| formula | symmetry | theory | remark | mixing enthalpy with respect to Pm Bi<sub>3</sub>As<sub>5</sub>Te<sub>6</sub> and Pm Sb<sub>3</sub>As<sub>5</sub>Te<sub>6</sub> [meV atom⁻¹] |
|---|---|---|---|---|
| monoclinic Bi<sub>2</sub>SbAs<sub>5</sub>Te<sub>6</sub> | Pm | PBEsol+D3(BJ) | doubtful: it includes the strain energy of another functional's geometry | 0.522 |